Calculated properties

[r²SCAN with half a core hole] amorphous phase of In-Ga-Zn-O with 1:2:1 cation stoichiometry, O atom (of a hydroxyl; neighbours Ga at 2.03 Å (which has 5 O), Ga at 2.05 Å (5 O), Zn at 2.22 Å (5 O); H at 0.981 Å; 0.98 Å from the defect) at interstitial H (charge +1; as a hydroxyl; nearest metals Ga at 2.4 Å, Ga at 2.4 Å, Zn at 2.4 Å, Ga at 2.7 Å and Zn at 2.9 Å) (remark: such values missed their lab check; a learned potential made the glass): shift of the onset of the O K-edge absorption (relative to the same atom without the defect) = 1.88 eV, shift of the centroid of the O K-edge absorption (relative to the same atom without the defect) = 0.91 eV
[r²SCAN with half a core hole] amorphous indium gallium oxide with an atomic In:Ga ratio of 1:1, O atom (neighbours In at 2.14 Å (which has 5 O), In at 2.19 Å (6 O), In at 2.23 Å (6 O), In at 2.26 Å (6 O); 2.36 Å from the defect) at an O vacancy (charge +2; the missing O was bonded to 2 In and 1 Ga; nearest metals In at 2.1 Å, Ga at 2.5 Å, In at 2.6 Å, In at 3.2 Å and In at 3.3 Å) (remark: such values missed their lab check; a learned potential made the glass; includes a lasting rearrangement of the glass): shift of the onset of the O K-edge absorption (relative to the same atom without the defect) = 0.06 eV, shift of the centroid of the O K-edge absorption (relative to the same atom without the defect) = -0.18 eV
[LAK with a full core hole on r²SCAN geometries] amorphous form of InGaZnO₄, O atom (of those within 4 Å) whose 1s level changes most at an O vacancy (charge 0) (remark: such values missed their lab check; a learned potential made the glass; some sites may ionize in a larger cell; some sites include a lasting rearrangement of the glass): shift of the onset of the O K-edge absorption (relative to the same atom without the defect, highest of 64 sites) = 0.45 eV, scatter (1σ) of the shift of the onset of the O K-edge absorption (over 64 sites) = 0.35 eV, shift of the onset of the O K-edge absorption (relative to the same atom without the defect, mean over the 3 sites where it's bonded to 2 Ga and 1 Zn) = -0.27 eV, shift of the onset of the O K-edge absorption (relative to the same atom without the defect, mean over the 6 sites where it's bonded to 1 Ga and 2 Zn) = -0.16 eV, shift of the onset of the O K-edge absorption (relative to the same atom without the defect, mean over the 6 sites where it's bonded to 2 In and 1 Ga) = -0.25 eV, shift of the onset of the O K-edge absorption (relative to the same atom without the defect, mean over the 8 sites where it's bonded to 2 In, 1 Ga and 1 Zn) = -0.31 eV
[r²SCAN with half a core hole] amorphous form of In₂O₃, hydroxyl's O at interstitial H (charge +1) (remark: such values missed their lab check; a learned potential made the glass; some sites aren't minima in HSE06; some sites include a lasting rearrangement of the glass): shift of the onset of the O K-edge absorption (relative to the same atom without the defect, mean over 16 sites) = 2.22 eV, shift of the onset of the O K-edge absorption (relative to the same atom without the defect, lowest of 16 sites) = 1.48 eV, shift of the onset of the O K-edge absorption (relative to the same atom without the defect, highest of 16 sites) = 2.65 eV, scatter (1σ) of the shift of the onset of the O K-edge absorption (over 16 sites) = 0.34 eV, shift of the onset of the O K-edge absorption (relative to the same atom without the defect, mean over the 4 sites where it's bonded to 2 In) = 1.99 eV, shift of the onset of the O K-edge absorption (relative to the same atom without the defect, mean over the 11 sites where it's bonded to 3 In) = 2.30 eV
[LAK with a full core hole on r²SCAN geometries] amorphous phase of In-Ga-Zn-O with 5:1:3 cation stoichiometry, O atom (of a hydroxyl; neighbours In at 2.19 Å (which has 6 O), In at 2.21 Å (6 O), In at 2.44 Å (6 O); H at 0.966 Å; 0.97 Å from the defect) at interstitial H (charge +1; as a hydroxyl; nearest metals Zn at 2.3 Å, In at 2.6 Å, In at 2.7 Å, In at 2.7 Å and Zn at 3.0 Å) (remark: such values missed their lab check; a learned potential made the glass): shift of the onset of the O K-edge absorption (relative to the same atom without the defect) = 1.86 eV, shift of the centroid of the O K-edge absorption (relative to the same atom without the defect) = 0.96 eV
[r²SCAN with half a core hole] amorphous form of Ga₂O₃, O atom (of a hydroxyl; neighbours Ga at 2.00 Å (which has 6 O), Ga at 2.00 Å (5 O), Ga at 2.32 Å (5 O); H at 1.006 Å; 1.01 Å from the defect) at interstitial H (charge +1; as a hydroxyl; nearest metals Ga at 2.4 Å, Ga at 2.5 Å, Ga at 2.6 Å, Ga at 2.6 Å and Ga at 2.7 Å) (remark: such values missed their lab check; a learned potential made the glass): shift of the onset of the O K-edge absorption (relative to the same atom without the defect) = 0.85 eV, shift of the centroid of the O K-edge absorption (relative to the same atom without the defect) = 0.82 eV
[LAK with a full core hole on r²SCAN geometries] amorphous phase of In-Ga-Zn-O with 3:1:2 cation stoichiometry, O atom (neighbours Ga at 1.90 Å (which has 5 O), Zn at 1.91 Å (5 O), In at 2.08 Å (5 O); 2.57 Å from the defect) at an O vacancy (charge +2; the missing O was bonded to 3 In and 1 Zn; nearest metals In at 2.4 Å, In at 2.5 Å, In at 2.6 Å, Zn at 2.8 Å and In at 3.5 Å) (remark: such values missed their lab check; a learned potential made the glass): shift of the onset of the O K-edge absorption (relative to the same atom without the defect) = -0.52 eV, shift of the centroid of the O K-edge absorption (relative to the same atom without the defect) = -0.28 eV
[LAK with a full core hole on r²SCAN geometries] amorphous In-Zn oxide (In:Zn = 1:1), O atom (neighbours Zn at 1.92 Å (which has 4 O), Zn at 2.02 Å (4 O), In at 2.13 Å (6 O), Zn at 2.45 Å (5 O); 2.28 Å from the defect) at an O vacancy (charge 0; the missing O was bonded to 1 In and 3 Zn; nearest metals In at 1.5 Å, Zn at 1.7 Å, Zn at 2.4 Å, Zn at 2.4 Å and In at 3.4 Å) (remark: such values missed their lab check; a learned potential made the glass): shift of the onset of the O K-edge absorption (relative to the same atom without the defect) = 0.05 eV, shift of the centroid of the O K-edge absorption (relative to the same atom without the defect) = -0.23 eV
[LAK with a full core hole on r²SCAN geometries] amorphous indium zinc oxide with an atomic In:Zn ratio of 1:3, O atom (of a hydroxyl; neighbours Zn at 1.97 Å (which has 4 O), Zn at 2.07 Å (4 O), Zn at 2.15 Å (4 O); H at 1.006 Å; 1.01 Å from the defect) at interstitial H (charge +1; as a hydroxyl; nearest metals Zn at 2.4 Å, Zn at 2.5 Å, Zn at 2.6 Å, In at 2.7 Å and Zn at 2.8 Å) (remark: such values missed their lab check; a learned potential made the glass; includes a lasting rearrangement of the glass): shift of the onset of the O K-edge absorption (relative to the same atom without the defect) = 1.93 eV, shift of the centroid of the O K-edge absorption (relative to the same atom without the defect) = 0.85 eV
[r²SCAN with a full core hole] amorphous indium gallium oxide with an atomic In:Ga ratio of 3:1, O atom (neighbours Ga at 1.91 Å (which has 5 O), Ga at 1.93 Å (5 O), In at 2.13 Å (5 O); 3.03 Å from the defect) at an O vacancy (charge 0; the missing O was bonded to 1 In and 2 Ga; nearest metals Ga at 2.0 Å, In at 2.0 Å, Ga at 2.7 Å, Ga at 3.2 Å and In at 3.5 Å) (remark: such values missed their lab check; a learned potential made the glass): shift of the onset of the O K-edge absorption (relative to the same atom without the defect) = 0.23 eV, shift of the centroid of the O K-edge absorption (relative to the same atom without the defect) = 0.04 eV
[LAK with a full core hole on r²SCAN geometries] amorphous phase of In-Ga-Zn-O with 1:3:6 cation stoichiometry, O atom (of a hydroxyl; neighbours Ga at 1.89 Å (which has 4 O), Zn at 2.06 Å (4 O); H at 0.965 Å; 0.97 Å from the defect) at interstitial H (charge +1; as a hydroxyl; nearest metals Ga at 2.4 Å, Zn at 2.6 Å, Zn at 2.7 Å, Zn at 2.8 Å and Ga at 3.2 Å) (remark: such values missed their lab check; a learned potential made the glass): shift of the onset of the O K-edge absorption (relative to the same atom without the defect) = 0.60 eV, shift of the centroid of the O K-edge absorption (relative to the same atom without the defect) = 0.71 eV
[LAK with a full core hole on r²SCAN geometries] amorphous phase of In-Ga-Zn-O with 3:1:1 cation stoichiometry, O atom (neighbours Ga at 1.88 Å (which has 4 O), In at 2.13 Å (5 O), In at 2.20 Å (5 O), In at 2.59 Å (4 O); 2.74 Å from the defect) at an O vacancy (charge 0; the missing O was bonded to 2 In and 1 Zn; nearest metals In at 2.0 Å, Zn at 2.1 Å, In at 2.6 Å, In at 2.7 Å and Ga at 3.4 Å) (remark: such values missed their lab check; a learned potential made the glass; it may ionize in a larger cell): shift of the onset of the O K-edge absorption (relative to the same atom without the defect) = -0.55 eV, shift of the centroid of the O K-edge absorption (relative to the same atom without the defect) = -0.30 eV
[LAK with a full core hole on r²SCAN geometries] amorphous phase of In-Ga-Zn-O with 10:1:1 cation stoichiometry, O atom (of those within 4 Å) whose 1s level changes most at an O vacancy (charge +2) (remark: such values missed their lab check; a learned potential made the glass; some sites aren't minima in HSE06; some sites include a lasting rearrangement of the glass): shift of the onset of the O K-edge absorption (relative to the same atom without the defect, mean over 16 sites) = -0.19 eV, shift of the onset of the O K-edge absorption (relative to the same atom without the defect, lowest of 16 sites) = -0.95 eV, shift of the onset of the O K-edge absorption (relative to the same atom without the defect, highest of 16 sites) = 0.26 eV, scatter (1σ) of the shift of the onset of the O K-edge absorption (over 16 sites) = 0.40 eV, shift of the onset of the O K-edge absorption (relative to the same atom without the defect, mean over the 3 sites where it's bonded to 3 In and 1 Zn) = -0.05 eV, shift of the onset of the O K-edge absorption (relative to the same atom without the defect, mean over the 6 sites where it's bonded to 4 In) = -0.14 eV
[r²SCAN with a full core hole] amorphous phase of In-Ga-Zn-O with 2:1:2 cation stoichiometry, O atom (of a hydroxyl; neighbours In at 2.16 Å (which has 6 O), In at 2.31 Å (6 O); H at 0.969 Å; 0.97 Å from the defect) at interstitial H (charge +1; as a hydroxyl; nearest metals In at 2.6 Å, In at 2.7 Å, Zn at 2.7 Å, Zn at 2.8 Å and Zn at 3.0 Å) (remark: such values missed their lab check; a learned potential made the glass): shift of the onset of the O K-edge absorption (relative to the same atom without the defect) = 1.64 eV, shift of the centroid of the O K-edge absorption (relative to the same atom without the defect) = 0.72 eV
[r²SCAN with a full core hole] amorphous phase of In-Ga-Zn-O with 1:1:2 cation stoichiometry, O atom (of a hydroxyl; neighbours In at 2.17 Å (which has 5 O), Zn at 2.26 Å (6 O), In at 2.27 Å (5 O); H at 0.971 Å; 0.97 Å from the defect) at interstitial H (charge +1; as a hydroxyl; nearest metals In at 2.5 Å, In at 2.6 Å, Zn at 2.7 Å, In at 2.8 Å and Zn at 2.8 Å) (remark: such values missed their lab check; a learned potential made the glass): shift of the onset of the O K-edge absorption (relative to the same atom without the defect) = 1.87 eV, shift of the centroid of the O K-edge absorption (relative to the same atom without the defect) = 0.92 eV